crystal & space group & functional & N(E$_{F}$) [per eV per atom] \\
\hline
Cu3 Ge4 In1 La2 & P-4m2 & r2SCAN & 0.16 \\
As6 Cd2 La3 & C2/m & r2SCAN & 0.10 \\
Al3 Ga1 Ni2 & P-4m2 & r2SCAN & 0.41 \\
CaLaBiO & P4/nmm & r2SCAN+rVV10 & 0.18 \\
Ni1 Sc6 Zn5 & Cmmm & r2SCAN & 0.64 \\
Au8 Ca3 Ge3 & C2/m & r2SCAN & 0.36 \\
Cu12 S13 Sb4 & I-43m & r2SCAN & 0.60 \\
As1 La4 Pt1 S2 & P2/m & r2SCAN+rVV10 & 0.64 \\
Fe1 Ir1 & Pm-3m & r2SCAN & 0.24 \\
Ag1 Al3 Ba2 Sn4 & P-4m2 & r2SCAN & 0.31 \\
orthorhombic Cu$_{4}$SnS$_{4}$ & - & r2SCAN & 0.006 \\
Mo5 Nb6 Rh1 & Immm & r2SCAN & 0.55 \\
Ag3 Au1 La1 & P2$_{1}$/m & r2SCAN & 0.55 \\
As1 Sc3 Te1 & P2$_{1}$/m & r2SCAN & 0.54 \\
As1 Cu2 P1 Si2 Zr2 & P4mm & r2SCAN & 0.15 \\
Au1 Ge1 Pd14 & Amm2 & r2SCAN & 1.20 \\
V2NiRu & P4/mmm & r2SCAN & 0.91 \\
Y2InPb3 & Cmmm & r2SCAN & 0.45 \\
Sn1 Y1 Zr2 & Cmcm & r2SCAN & 0.48 \\
YCoC & P42/mmc & r2SCAN & 0.24 \\
Zr6AgAl & I4/mmm & r2SCAN & 1.14 \\
zirconium disilicide (ZrSi$_{2}$) & Fddd & r2SCAN & 0.32 \\
In1 La2 Rh1 & Pnma & r2SCAN & 0.84 \\
P2 Pd2 Pt5 & P-1 & r2SCAN & 0.48 \\
Fe3 Ir4 Rh2 & C2/m & r2SCAN & 0.69 \\
Co1 Pt1 Sc2 & P4/mmm & r2SCAN & 0.38 \\
B1 N1 Zr3 & Cmcm & r2SCAN & 0.54 \\
TaV2N & C2/m & r2SCAN & 0.51 \\
Fe4 La1 Si1 & Cmmm & r2SCAN & 0.57 \\
Y2MnSi2 & C2/m & r2SCAN & 0.14 \\
P2 Pd7 Y1 & I4/mmm & r2SCAN & 0.44 \\
Mo2Ni3Ge & P63/mmc & r2SCAN & 0.69 \\